At the RPBE level, Hf2ZrS6 in C2/m shows a calculated direct band gap of 1.025 eV.